Computed values

compound, symmetry, case, method, remark, result, expt.
NaHoSe2 (sodium holmium selenide), "R-3m, rhombohedral", -, r²SCAN+rVV10, 4f levels left out, theoretical energy band gap 2.2 eV, -
orthorhombic SrSnO3, Pnma, -, r²SCAN, -, high-frequency dielectric constant ε∞ (r2SCAN) 3.98, -
Ti4Co7Si4 (titanium cobalt silicide), "P4_2/nmc, tetragonal", -, r²SCAN, -, K0 208 GPa, -
LiGaSe2 (lithium gallium selenide), "Pmc2_1, orthorhombic", -, r²SCAN+rVV10, -, crystal density 4.25 g/cm^3; signed distance to the hull of all other phases (positive above) 13 meV atom⁻¹; cohesive energy per atom 3.54 eV per atom, "LiGaSe2 (Pna21): density = 4.24 g/cm³ (single crystal, calculated from X-ray cell)"
TlCd2O2(BO3), "P2/m, monoclinic", -, r²SCAN, -, K0 133 GPa, -
AgBi8Sc7(BO3)16, "P-1, triclinic", -, r²SCAN, -, rigidity modulus 60 GPa; E-modulus 157 GPa, -
NaNbB2O6, "Cmc2_1, orthorhombic", -, r²SCAN, -, crystal density 2.33 g/cm^3; signed distance to the hull of all other phases (positive above) 57 meV atom⁻¹; cohesive energy per atom 6.31 eV per atom, -
Sm2HfN3 (samarium hafnium nitride), "C2/m, monoclinic", (131) slab, r²SCAN, "on (131), with the saddle 0.31 eV below the gas", energy barrier for dissociating gaseous NH3 on the surface (r²SCAN) 0.00 eV, -
Gd2IrTe, P21/m, -, r²SCAN+rVV10, the magnetic order is undecided, maximum local moment m_max 7.11 μ_B; saturation magnetic polarisation Js 0.00 T; magnitude of the spin polarisation P at the Fermi energy 0.00 %; ferromagnetic stabilization energy relative to the lowest competing magnetic order -1 meV per magnetic atom, -
vacancy-ordered double perovskite Cs2TeI6, -, -, r²SCAN, -, crystal density 4.55 g/cm^3; signed distance to the hull of all other phases (positive above) -73 meV atom⁻¹; cohesive energy per atom 2.19 eV per atom, "density = 4.83 g/cm³ (K2PtCl6 type, calculated from X-ray cell, X-ray powder diffraction)"
Zr2InC MAX phase, P63/mmc, (10-10) surface, r²SCAN, -, specific surface energy 1.8 J m⁻², -
Cs5BaPd9Se12, Fmm2, -, r²SCAN, -, magnetic moment 0.0 μB per atom, -